Calculations on the (110) facet of ZnScY2 (P4mm) (slab thickness = 12.1 Å) with HISS yield a calculated VBM–CBM gap of 0.00 eV. With DFT-r2SCAN, we obtain for a Sb dopant on a Si site (Sb_{Si}) in TaSi2 (tantalum disilicide) (P3212) (site fraction 1/18) a mean density of states in a window of roughly ±0.4 eV centred on EF of 0.284 states/eV per atom. Calculations on the (100) facet of Cu5Au2Pd4 (C2/m) (slab thickness = 19.2 Å) with r²SCAN+SOC (remark: doubtful) yield a mean density of states in a window of roughly ±0.2 eV centred on EF of 0.312 states/eV per atom. Calculations on a Se dopant on a Cl site (Se_{Cl}) (2-fold site) in H4CdCN2OCl2 (P-1) (site fraction 1/8) with rVV10 (remark: doubtful: the cell isn't fully relaxed) yield a substitution energy E_sub of 2.72 eV. With DFT-r2SCAN, we obtain for a Cd dopant on a Mg site (Cd_{Mg}) (12-fold site) in In2ZnMg6 (P-62m) (site fraction 1/18) a mean density of states in a window of roughly ±0.4 eV centred on EF of 0.366 states/eV per atom. With GAM, we obtain for Ga2AlN2P (Imm2) a CBM effective mass of 0.19 m0. Calculations on a neutral Cu vacancy defect (Vac_{Cu}) (next to 8 Au and 6 Cu) in AlCu4Au5 (P4/mmm) (40-atom simulation cell, with respect to the elemental phases) with DFT-r2SCAN yield a defect formation enthalpy ΔHf of 0.52 eV. With r²SCAN+D3(BJ), we obtain for the (001) facet of HfCu2SSe2 (C2/m) (slab thickness = 19.9 Å) (remark: doubtful: it includes the strain energy of another functional's geometry) a surface energy of 0.61 J/m^2. Calculations on In5P2Sb3 (Imm2) with DFT-r2SCAN yield an atomic volume of 31.1 Å³ per atom. Calculations on a Sn dopant on a Se site (Sn_{Se}) in rock salt magnesium selenide (site fraction 1/27) with AM05 (remark: doubtful: it includes the strain energy of another functional's geometry) yield a substitution energy E_sub of 4.56 eV. Calculations on Cu5AgCo (R3m) with MACE-MPA-0 (machine-learned potential) yield a heat of formation of 0.13 eV/atom. Calculations on ScPtCu (I4mm) with DFT-PBEsol yield an elastic stiffness coefficient c13 of 112.1 GPa, an elastic stiffness coefficient c33 of 251.8 GPa, an elastic stiffness coefficient c44 of 55.29 GPa and a Poisson's ratio (Voigt–Reuss–Hill average) of 0.379. Calculations on the (10-11) facet of RhIr4 (R-3m) (slab thickness = 9.3 Å) with DFT-r2SCAN yield a work function Φ of 5.24 eV. Calculations on the (100) facet of Rh2Si (Pnma) (slab thickness = 10.7 Å) with DFT-HSE06 (remark: doubtful: it includes the strain energy of another functional's geometry) yield a surface energy of 2.40 J/m^2. With BLYP+SOC, we obtain for a Zn dopant on an Al site (Zn_{Al}) (site 1 of 4) in Al2Cu3Ni (P3m1) (25% Zn-doped) a largest atomic spin magnetic moment of 0.076 μ_B and a maximum absolute site-resolved orbital moment m_orb of 0.011 μ_B. Calculations on the (0001) facet of Zn3Ag3Mg (P63/m) (slab thickness = 9.0 Å) with HSE12 yield a work function Φ of 4.47 eV.